{"compound": "ZnBaGe2O6", "space_group": "R-3", "method": "DFT (PBEsol)", "static permittivity": 11.4}
{"compound": "VMgN2", "space_group": "R-3m", "system": "antiferromagnetic order between adjacent (11-20) planes", "method": "DFT (PBEsol)", "density of states within about 0.4 eV of the Fermi level [states/eV per atom]": 0.486, "largest spin moment on one atom [μB]": 0.000, "energy relative to the ferromagnetic start [meV per V atom]": 0.03}
{"compound": "GaCuDy2", "space_group": "P4/mmm", "method": "HSE06 hybrid DFT", "remark": "not the ground state", "volume [Å³ per atom]": 22.1}
{"compound": "Rh3Ni7", "space_group": "C2/m", "system": "-2% biaxial strain in the (100) plane", "method": "DFT (PBEsol)", "remark": "doubtful", "net moment [μB per atom]": 0.54}
{"compound": "Fe7Mn", "space_group": "Im-3m", "method": "HSE06 hybrid DFT", "remark": "doubtful", "volume [Å³ per atom]": 12.9}
{"compound": "LaFCl2", "space_group": "R3m", "method": "rev-vdW-DF2", "remark": "doubtful: two programs disagree under rev-vdW-DF2", "theoretical smallest direct gap [eV]": 4.511}
{"compound": "PtCo6Ge4", "space_group": "P3m1", "system": "-3% (0001) biaxial strain", "method": "DFT (PBEsol)", "lattice constant a [Å]": 3.831, "lattice constant c [Å]": 10.82, "density [g/cm³]": 10.13, "mean distance to the nearest neighbour [Å]": 2.315, "shortest distance from Co to its first shell of neighbours [Å]": 2.220, "longest distance from Co to its first shell of neighbours [Å]": 3.245}
{"compound": "Al5Ag3IrRu", "space_group": "Cm", "method": "SevenNet-0 (machine-learned potential)", "energy of formation [eV per atom]": -0.37}